Simulation summary

- wurtzite AlN in P63mc, #186, Y–Zn complex (Y_Al–Zn_Al), Q = 0, S = 1/2, point group ~Cs: r²SCAN on HSE06 geometries total spin population on the Al atoms 0.00 electrons, total spin population on the N atoms 0.93 electrons, total spin population on the Y atoms 0.03 electrons, total spin population on the Zn atoms 0.04 electrons
- α-Al2O3 in R-3c, #167, C–Hf complex (C_O–Hf_Al), spin-1/2 center with charge 0 and roughly C1 symmetry: HSE06 total spin population on the Al atoms 0.03 electrons, total spin population on the C atoms 0.74 electrons, total spin population on the Hf atoms 0.07 electrons, total spin population on the O atoms 0.16 electrons